First-principles data

compound & space group & system & theory & remark & result \\
\hline
dimerized Si(100) slab (2×1 reconstruction, one terminal H per dimer atom) & - & band of the antisymmetric Mo-Cl stretch of Cl bonded to Mo (mixed with the motion of the slab's own bonds; 2 modes per cell) at the reacting site after the step Si-H* + MoOCl4 → Si-MoOCl3* + HCl, 1.2 nm² surface cell & r2SCAN+rVV10 & the product may have lower forms; less sure, as it couples to atoms that were held & harmonic wavenumber (intensity-weighted mean) 378 cm-1; harmonic wavenumber with D in place of H 377 cm-1 \\
homogeneous gas-phase protolytic reaction between W(NH$_{2}$)F$_{5}$ and NH$_{3}$ producing W(NH$_{2}$)$_{2}$F$_{4}$ and HF & - & - & PW6B95-D3(BJ)//ωB97X-D3(BJ) (ωB97X-V for some structures) & the same calculation in ωB97M-V missed its lab check on activation energies & activation enthalpy at 298 K (from separated reactants, singlet path) 59.6 kJ/mol \\
(101) surface of α-cristobalite SiO$_{2}$ with 4.9 Q³ silanols/nm² & - & band of the symmetric Si-C stretch of CH3 bonded to Si (mixed with the symmetric Si-O stretch of O bonded to two Si; one mode per cell) at the reacting site before the step O-SiMe3* + AlMe2(OiPr) → O-AlMe(OiPr)* + SiMe4 (earlier: SiMe3(NMe2) binds at O-H and loses NMe2 as HNMe2), 1.6 nm² surface cell & r2SCAN+rVV10 & such values missed their lab check in r2SCAN+rVV10; less sure, as it couples to atoms that were held & harmonic wavenumber 600 cm-1; harmonic wavenumber with D in place of H 545 cm-1 \\
glassy AlOF & - & ligand transfer F* + AlCl3 → Cl* + AlFCl2, which hands Cl to a top Al atom (originally bonded to 4 F and 2 O), 1.39 nm² supercell & r2SCAN+rVV10 & this method missed its lab check on barriers; a higher saddle may lie on the way; one site of one small amorphous model; the saddle covers only part of the step; the saddle may be that of another motion; the starting site has a lower form & activation barrier (from the adsorbed state) 1.19 eV; transition-state energy (relative to the separated reactants) -0.63 eV; reverse barrier (from the adsorbed products) 1.06 eV \\
cubic BN & F$\bar{4}$3m, #216 & B-site Mn, charge -1, spin 5/2, about Td symmetry, nucleus: N with 4 B at 1.56 to 1.59 Å, 3.0 Å from the atom with the most spin, mean of 12 alike & r2SCAN on HSE06 geometries & in a test radical the isotropic part was over 25% off the all-electron value & isotropic ¹⁴N hyperfine coupling a 0.53 MHz; axial ¹⁴N hyperfine coupling b (A∥ = a + 2b) 0.22 MHz \\
Ru(0001) with 1 ML of H in fcc sites & - & surface Ru atom (bonded to 4 H and 9 Ru; 0.1 Å above the adsorbate-free surface's top heavy atom) beside intact adsorbed SO2, coverage 0.99 × 10¹⁴ cm⁻² & r2SCAN on r2SCAN+rVV10 geometries & a bond of the surface opens & Bader charge of Ru (ground state) 0.18 e; Bader charge of Ru (with the core hole, counting its charge) -0.17 e \\
INT3 of Si-O bond hydrolysis in the Si(OSiH$_{3}$)F$_{2}$-OSiH$_{3}$ cluster model of SiO$_{2}$ in water & - & 2 further explicit waters, in pure water, associative path; at this point: adduct & B3LYP-D4/C-PCM & - & Si-O distance (bond to the leaving group) 1.877 Å \\
theta-Al2O3 & C2/m & Hf on Al's site next to Mg on Al's site, charge -1, spin 1/2, on the Al site with 6 O at a mean 1.93 Å and the Al site with 6 O at a mean 1.93 Å, about C1 symmetry, nucleus: Al with 6 O at 1.82 to 1.94 Å, 3.04 Å from the atom with the most spin & HSE06 & the isotropic part lacks core polarization & principal ²⁷Al hyperfine value (smallest in size) 66.3 MHz; principal ²⁷Al hyperfine value (middle in size) 66.8 MHz; principal ²⁷Al hyperfine value (largest in size) 71.6 MHz \\
wurtzite GaN & - & pair made of Ga-site Mg and Ga-site Ca, charge 0, spin 1, about C1 symmetry, nucleus: Ga with 4 N at 1.93 to 1.95 Å, 5.38 Å from the atom with the most spin & HSE06 & the isotropic part lacks core polarization & isotropic ⁶⁹Ga hyperfine coupling a -50.2 MHz; axial ⁶⁹Ga hyperfine coupling b (A∥ = a + 2b) 0.89 MHz \\
hydroxylated m-HfO$_{2}$($\bar{1}$11) with 2.3 terminal and 2.3 bridging OH groups per nm² & - & band of the O-H stretch of OH bonded to Hf (one mode per cell) at the reacting site before the step O-H* + SiH3(NSi2H6) → O-SiH3* + disilazane, 1.3 nm² surface cell & rev-vdW-DF2 & not checked against measurements & infrared intensity (per cell, field normal to the surface) 12 km/mol \\
reactant complex of the gas-phase ligand exchange Ti(N(CH3)2)2Cl2 + AlH3 → TiH(N(CH3)2)2Cl + AlH2Cl & - & 2S+1 = 1 & ωB97M-V//ωB97X-D3(BJ) & not checked against measurements & enthalpy at 298 K relative to the separated reactants -129.4 kJ/mol \\
formation of Mo(PF$_{3}$)$_{4}$* and P* from MoP(PF$_{3}$)$_{4}$* on the Mo/N-terminated β-Mo$_{2}$N(001) slab & - & - & optB88-vdW//rev-vdW-DF2 & the same calculation in rev-vdW-DF2 missed its lab check; a pose with a barely broken bond is lower; only an estimate, as no saddle converged & activation barrier from the adsorbed reactant 0.06 eV \\
amorphous La$_{2}$Hf$_{2}$O$_{7}$ with one added Ir atom & - & charge state q = +2, electron chemical potential at midgap, average over the cells' most stable sites & r2SCAN+rVV10 on r2SCAN geometries & not checked against measurements; a learned potential made the glass; the glass settled further in some cells & solution energy (against bulk Ir) 2.96 eV; solution energy (against a free Ir atom) -4.62 eV \\
cubic O$_{3}$Y$_{2}$ & Ia$\bar{3}$, #206 & pair made of O-site N and Y-site Hf, charge +1, spin 1/2, on the Y site with 6 O at a mean 2.28 Å, about C1 symmetry, nucleus: N with 1 Hf at 2.14 Å and 3 Y at 2.40 to 2.50 Å, part of the defect and with the most spin & r2SCAN on HSE06 geometries & - & quadrupole coupling eQVzz/h of ¹⁴N 5.94 MHz; net spin on the atom (in its Voronoi cell) 0.832 electrons \\
amorphous ternary oxide containing indium and gallium in a mole ratio of 3 to 1 & - & O atom (bonded to 4 In; 1.86 Å from the defect) at an O vacancy (charge +2; the missing O was bonded to 3 In and 1 Ga; nearest metals In at 2.0 Å, In at 2.0 Å, Ga at 2.2 Å, In at 2.6 Å and Ga at 3.7 Å) & r²SCAN & such values missed their lab check; a learned potential made the glass & quadrupole coupling C_Q of ¹⁷O 2.23 MHz; field-gradient asymmetry η 0.53 \\
hexagonal NTa & P$\bar{6}$m2, #187 & (10$\bar{1}$0) cleavage through a layer of substitutional B on N sites, WC structure type, 2.95 B/nm² = 1 per 4 primitive 2D cells, no net cell charge, interplanar spacing at the cut 1.70 Å, terminations N and Ta on the two faces & RPBE on rescaled r2SCAN geometries & not checked against measurements; may be of another magnetic state; the guest affects this cut only indirectly & change in the rigid work of separation per B atom (from the pure crystal's) -1.38 eV; peak traction (in rigid separation, estimated at r2SCAN's peak opening) 45.7 GPa; relative change in the peak traction (from the pure crystal's, estimated at r2SCAN's peak opening) -17.5 % \\
diffusive transport of titanium in the bulk of aluminum & - & - & r²SCAN & this method missed its lab check & activation energy including any defect formation 2.32 eV \\
the gas-phase protolysis TaH3Br2 + H2 → TaH4Br + HBr & - & - & CCSD(T)//ωB97X-D3(BJ) & the same calculation in ωB97M-V missed its lab check on transition metals' reaction enthalpies & reaction enthalpy at 298 K 204.7 kJ/mol \\
Hf$_{3}$N$_{4}$ deposition via 3 HfF$_{4}$(g) + 6 N$_{2}$H$_{4}$(g) → Hf$_{3}$N$_{4}$(s) + 2 N$_{2}$(g) + 4 NH$_{3}$(g) + 12 HF(g) & - & - & optB88-vdW//rev-vdW-DF2 & this method missed its lab check, putting depositions too far uphill & electronic reaction energy 2.77 eV; reaction free energy with each gas at 1 bar (200 °C) -3.33 eV; reaction free energy with each gas at 1 bar (300 °C) -4.42 eV; reaction free energy with each gas at 1 bar (400 °C) -5.53 eV \\
AlI$_{3}$* → AlI$_{2}$* + I* on Cl-precovered Al/Co-terminated CoAl(110) (6.6 Cl/nm²) & - & supercell area of 0.91 nm² & RPBE//rev-vdW-DF2 & the saddle has no imaginary mode on a rigid slab; the layer rearranges into a higher form than its reference, and a lower one may exist; it binds differently on the clean surface & energy of the transition state less that on the clean surface, both relative to the gas 3.08 eV \\
the first transition state in the aqueous cleavage of the Si-Si bond of SiH(SiH3)2-SiH3 (a cluster model of silicon) by HF2⁻ & - & 6 further explicit waters, etchant at 1 mol/L, associative path; at this point: Si-F forms & B3LYP-D4/C-PCM & - & Si-Si distance (bond to the leaving group) 2.409 Å; magnitude of the imaginary frequency 92 cm-1; Si-F distance (forming bond) 2.161 Å; angle between the forming bond and the bond to the leaving group 176 degrees \\
wurtzite AlN & P6$_{3}$mc, #186 & Al-site Co, μ$_{tot}$(q = +1) = 5 μB, μ$_{tot}$(q = 0) = 4 μB & r²SCAN & such barriers missed their lab check, and real ones can be far lower & classical capture barrier from the configuration-coordinate curves (hole capture at charge 0) 0.00 eV; Marcus capture barrier (hole capture at charge 0) 0.00 eV \\
free-standing 2H-WS$_{2}$ ML with Sn at one W site and an H atom adsorbed beside it & - & - & HSE06 & the same atoms are lower as another defect; not checked against measurements & formation energy when neutral (from α-Sn, H2 gas and bcc W) 5.89 eV \\
In$_{2}$O$_{3}$ in the amorphous phase & - & In atom (with a share of the trapped electrons; neighbours O at 2.08, 2.13, 2.17 and 2.59 Å; nearest metal In at 2.89 Å; 1.43 Å from the defect) at an O vacancy with one H 3.3 Å away (charge -1; as H on metal; the missing O was bonded to 3 In; the metals nearest to the vacant site are In at 1.4 Å, In at 1.9 Å, In at 2.3 Å, In at 3.1 Å and In at 3.8 Å) & r²SCAN & not checked against measurements; a learned potential made the glass; metals trap two of the electrons, and in HSE06 such forms are almost never as stable as charge +1; without the cell's charged background, about 0.2 eV higher per unit of positive charge; with the core hole its sign may differ & initial-state In 1s binding-energy shift (relative to its element's mean in the defect-free film) 0.46 eV; initial-state In 1s binding-energy shift (relative to the same atom without the defect) 0.25 eV \\
HfO$_{2}$ film on the Si(001) substrate & - & O atom (bonded to 2 Hf at 1.90 to 2.03 Å with an angle of 127°; 4.1 Å from the defect's centre; 2.4 Å into the amorphous HfO2 from the interface) at an O vacancy (charge +1; spin moment 1 μB; 3.2 Å into the amorphous HfO2 from the interface) in a stack & PBEsol ΔSCF on HSE06 geometries & atoms' shifts narrowly missed their lab check; one small model of the interface & final-state (screening) part of the O 1s shift (relative to the same atom without the defect) -0.10 eV \\
a-InGaZnO (In:Ga:Zn = 5:1:6) & - & In atom (bonded to 6 O; to 5 O without the defect; 3.66 Å from the defect) at an O vacancy (charge 0; the missing O was bonded to 4 Zn; nearest metals Zn at 1.5 Å, Zn at 1.6 Å, Zn at 1.7 Å, Zn at 2.9 Å and Zn at 3.2 Å) & LAK on r2SCAN geometries & such values missed their lab check, which had only other elements; a learned potential made the glass & quadrupole coupling C_Q of ¹¹⁵In 282 MHz \\
Sc/W co-doped tetragonal HfO$_{2}$ (P42/nmc) with 12.5% Sc and 6.25% W on the cation sites & - & σ = 0, single SQS configuration, Hf$_{26}$Sc$_{4}$W$_{2}$O$_{64}$ & r2SCAN+rVV10 & the tetragonal cell is distorted, and is tetragonal only on average; the atoms moved further after the cell was relaxed, which leaves some stress & effective coordination number of Sc 6.8; mean bond length of Sc 2.177 Å; effective coordination number of Hf 6.7; mean bond length of Hf 2.134 Å; effective coordination number of W 5.1; mean bond length of W 1.875 Å \\
gas-phase reaction MoH2Cp2 + C6H5OH → MoH2(OC6H5)Cp + CpH & - & second reactant: a molecular model of a phenolic hydroxyl; surface modeled: an oxidised carbon mask, or a resist & r2SCAN-D4//ωB97X-D3(BJ) & not checked against measurements; the saddle lies below the separated products; part of the path wasn't followed, so the barrier may be higher & activation enthalpy at 298 K (from separated reactants, singlet path) 129.9 kJ/mol \\
gas-phase proton-transfer reaction RuCl4 + HCOOH → Ru(HCOO)Cl3 + HCl & - & - & ωB97M-V//ωB97X-D3(BJ) & - & Eckart tunneling factor at the highest transition state (100 °C, triplet path) 1; Eckart tunneling factor at the highest transition state (200 °C, triplet path) 1; Eckart tunneling factor at the highest transition state (300 °C, triplet path) 1; Eckart tunneling factor at the highest transition state (400 °C, triplet path) 1 \\
amorphous SiOₓ with x = 1.5 (modelled as Si44O66) & - & one Ar atom, at one cell's bottleneck, in a ring of 6 Si and 6 O atoms, centred 1.95 Å from the nearest atom of the undisturbed glass, closest contact Ar to O 2.48 Å, at the transition state & r2SCAN+rVV10 & the glass is a bond-switching model & Bader charge of Ar -0.01 e; largest displacement of an atom of the glass 0.57 Å; strain energy of the glass 0.83 eV \\
In_i near the a-HfO$_{2}$/a-In$_{3}$GaZn$_{2}$O$_{8}$ interface & - & 1.0 Å into the amorphous HfO2 from interface 1, bonded to 4 O at charge +3, bonded to 1 In + 3 O at charge +1 & HISS & one site in one model; includes a wider rearrangement of the stack; not converged with the cell's size; the same calculation in HSE06 missed its lab check & effective correlation energy U (charge +2) -0.92 eV \\
polar o-ZrO$_{2}$ with 12.5% of the cations replaced by Sc and 3.12% of the O sites left vacant as compensation & - & one Zr$_{28}$Sc$_{4}$O$_{62}$ quasi-random supercell as a single-domain (001) film, equibiaxial strain of 0%, Voigt axes set with 1 on the long axis and 3 on the polarization vector counted from the fluorite structure & r²SCAN & not checked against measurements & piezoelectric constant e31 -0.08 C/m²; piezoelectric constant e32 -1.54 C/m²; piezoelectric constant e15 -0.01 C/m²; piezoelectric constant e24 0.76 C/m² \\